| formula | symmetry | system | functional | average Al 2p3/2 screening shift [eV] |
|---|---|---|---|---|
| Li5Ir2AlSi2 | R3m, no. 160 | element: Al | r²SCAN | 0.25 |